First-principles data

Calculations on Co3Pd2PtSi3 in #38 with PBEsol yield a volume of 12 Å³/atom.
With GFN1-xTB (tight binding), we obtain for AlGaInP3 in #156 a shear modulus (Hill average) of 33.07 GPa, a Young's modulus (Hill average) of 85.90 GPa, an elastic constant C11 of 119.1 GPa, an elastic constant C12 of 48.60 GPa, an elastic constant C13 of 42.39 GPa and an elastic constant C33 of 135.7 GPa.
Calculations on AsGaInP in #156 (4 GPa) with PBEsol yield a lattice constant a of 3.977 Å, a lattice constant c of 6.640 Å, a density of 5.303 g/cm³, a mean distance to the nearest neighbour of 2.425 Å, a shortest distance from P to its first shell of neighbours of 2.396 Å and a longest distance from P to its first shell of neighbours of 2.502 Å.
With PBE, we obtain for C2SiSn in #160 a density of states within about 0.2 eV of the Fermi level of 0.102 states/eV per atom.
With SevenNet-l3i5+D3(BJ) (machine-learned potential), we obtain for Al2Ga5InSe8 in #156 ((0001) biaxial strain, ε = +3%) a volume of 26 Å³/atom.
With PBEsol, we obtain for Cd3In in Immm (+1.6% uniaxial strain along [100], other dimensions held) a density of states within about 0.2 eV of the Fermi level of 0.335 states/eV per atom, a mean Fermi velocity of 11.95 10⁵ m/s and a uniaxial stress, positive in tension of 1.780 GPa.
Calculations on LuSc3Ga2Al2O12 in R3 (+2.4% uniaxial strain along [0001], other dimensions held) with PBE yield a lowest optical phonon at the zone centre (negative if imaginary) of 110.1 cm⁻¹.
With rVV10, we obtain for Bi2GeS2Te2 in #160 a volume of 29 Å³/atom.